DFT results

amorphous InGaZnO4 containing an O_i defect, at a site where it rests at charge 0 as a peroxide ion, with O bonded to Ga at 1.99 Å, Zn at 2.06 Å, In at 2.30 Å, and O bonded to Zn at 1.99 Å, Zn at 2.20 Å by DD-PBE0 (remark: a learned potential made the glass; not checked against measurements, and a related check on crystals missed; a single hole may be bound too weakly; one site in one model) => transition level below conduction band (0/-1) 1.38 eV, transition level below conduction band (-1/-2) 2.06 eV, transition level above valence band (0/-1) 1.95 eV, transition level above valence band (-1/-2) 1.27 eV